First-principles data

We ran PBE+D3(BJ) on FePSe₃ (space group R3̄, #148) (biaxially strained by -1.2% in the (0001) plane) (remark: doubtful) and found that its DOS near E_F (about ±0.2 eV) is 0.458 states/eV per atom, its E_strain is 2.040 meV atom⁻¹ and its average in-plane stress (tensile positive) is -1.807 GPa.
Experimentally, Ag (Fm-3m) has a plasma energy of 9.2 eV (optical constants), a plasma energy of 9 eV (approximate, Drude plasma energy) and a plasma energy of 9.17 eV (Drude fit to measured dielectric function). We ran rev-vdW-DF2 on 2H-Ag and found that its DOS near E_F (about ±0.2 eV) is 0.287 states/eV per atom, its isotropically averaged Drude plasma energy is 9.034 eV, its ω_p (basal plane) is 9.036 eV, its intraband plasma frequency ω_p (E ∥ c) is 9.031 eV, its direction-averaged resistivity scaling figure of merit (ρ_0λ) is 8.413 10⁻¹⁶ Ω m² and its ab-plane ρ × λ is 8.223 10⁻¹⁶ Ω m².
When Ca2CuO3 (space group Immm) is calculated with rSCAN, the DOS near E_F (about ±0.2 eV) is 0.112 states/eV per atom.
When ordered W₀.₅Mo₀.₅ (space group P4/mmm, #123) (fixed WRu cell) is calculated with DFT (LDA), the DOS near E_F (about ±0.2 eV) is 1.117 states/eV per atom and the Fermi velocity averaged over the Fermi surface is 5.127 10⁵ m/s.
When Bi2FeAlO6 (space group C2/m) (at 8 GPa) is calculated with DFT-PBEsol, the DOS near E_F (about ±0.2 eV) is 0.274 states/eV per atom and the DOS spin polarization near E_F is -59.08 %.
When Cu₃PSb (space group Pmm2, #25) is calculated with DFT (r2SCAN) (remark: doubtful), the DOS near E_F (about ±0.2 eV) is 0.331 states/eV per atom.
We ran DFT (LDA) on a 2D slab of SbVSe₄ and found that its DOS near E_F (about ±0.2 eV) is 0.489 states/eV per atom and its maximum spin magnetic moment on a single atom is 0.000 μB.
We ran DFT (r2SCAN) on PdNi3 (space group Cmmm) (+1% uniaxial strain along [001]) and found that its DOS near E_F (about ±0.2 eV) is 0.854 states/eV per atom, its DOS spin polarization near E_F is -64.96 % and its maximum spin magnetic moment on a single atom is 0.897 μB.
When MnNaSb (P4/nmm) is measured, the ordered moment is 4.08 μB (PbFCl type, for Mn, extrapolated to 0 K). When MnNaSb (space group P4/nmm, #129) is calculated with AM05 (remark: not the ground state), the DOS near E_F (about ±0.2 eV) is 0.648 states/eV per atom, the DOS spin polarization near E_F is -30.32 % and the maximum spin magnetic moment on a single atom is 3.799 μB.
We ran LAK on VInO₃ (space group R3c, #161) and found that its DOS near E_F (about ±0.2 eV) is 0.074 states/eV per atom, its DOS spin polarization near E_F is 99.95 % and its maximum spin magnetic moment on a single atom is 1.838 μB.
We ran DFT-PBE on Sn₂Co₃Mn₃ (space group P4̄m2, #115) (biaxially strained by -1.6% in the (001) plane) and found that its DOS near E_F (about ±0.2 eV) is 0.975 states/eV per atom, its DOS spin polarization near E_F is -59.06 % and its maximum spin magnetic moment on a single atom is 3.112 μB.
When C15 Zn₂Zr (space group Fd3̄m, #227) (under 6 GPa) is calculated with SCAN, the DOS near E_F (about ±0.2 eV) is 1.194 states/eV per atom.
When Pd₂Rh (space group C2/m, #12) (-2.25% uniaxial strain parallel to [100]) is calculated with DFT-PBE, the DOS near E_F (about ±0.2 eV) is 1.938 states/eV per atom, the E_strain is 4.565 meV atom⁻¹ and the uniaxial stress (tension positive) is -4.720 GPa.
When TiNb2CN2 (space group P3m1) is calculated with DFT (r2SCAN), the DOS near E_F (about ±0.2 eV) is 0.445 states/eV per atom.
We ran MS2 on AgNi₃Nb₂ (space group R3̄m, #166) and found that its DOS near E_F (about ±0.2 eV) is 0.885 states/eV per atom, its DOS spin polarization near E_F is 27.06 % and its maximum spin magnetic moment on a single atom is 0.603 μB.
When a sheet of TaMoSe4 (+1% uniaxial strain in its plane, at right angles to a shortest lattice vector) is calculated with DFT (LDA), the DOS near E_F (about ±0.2 eV) is 0.623 states/eV per atom, the E_strain is 0.835 meV atom⁻¹ and the uniaxial stress as force per unit width (positive for tension) is 0.962 N/m.
We ran DFT-PBEsol on Al₆Cu₃Pt (space group Pm, #6) (-2% uniaxial strain parallel to [001]) and found that its DOS near E_F (about ±0.2 eV) is 0.259 states/eV per atom, its E_strain is 3.157 meV atom⁻¹ and its uniaxial stress (tension positive) is -3.438 GPa.
We ran DFT-PBE on MoHfN₂ (space group P3̄m1, #164) and found that its DOS near E_F (about ±0.2 eV) is 0.286 states/eV per atom, its Fermi velocity averaged over the Fermi surface is 3.790 10⁵ m/s, its G_Hill is 191.5 GPa, its VRH Young's modulus is 470.3 GPa, its elastic constant C11 is 469.9 GPa and its elastic constant C12 is 152.3 GPa.
We ran AM05 on TaK₂Cl₆ (space group Fm3̄m, #225) (+3% uniaxial strain parallel to [110]) and found that its DOS near E_F (about ±0.2 eV) is 0.839 states/eV per atom.
When PtIrSi (space group F-43m) (on the lattice of PtNiSi) is calculated with LAK, the DOS near E_F (about ±0.2 eV) is 0.258 states/eV per atom and the Fermi velocity averaged over the Fermi surface is 11.74 10⁵ m/s.
When α-YC₂ (biaxially strained by +3% in the (100) plane) is calculated with DFT (LDA), the DOS near E_F (about ±0.2 eV) is 0.278 states/eV per atom and the Fermi velocity averaged over the Fermi surface is 8.792 10⁵ m/s.
We ran rev-vdW-DF2 on Bi₂SnP₂I₂ (space group R3m, #160) and found that its DOS near E_F (about ±0.2 eV) is 0.583 states/eV per atom.
When Al₅Ni₂CoPt₂ (space group C2/m, #12) (+1.6% uniaxial strain parallel to [010]) is calculated with WC, the DOS near E_F (about ±0.2 eV) is 0.431 states/eV per atom.
When Zr2Tl3Al3 (space group P-4m2) is calculated with DFT (LDA), the DOS near E_F (about ±0.2 eV) is 0.498 states/eV per atom.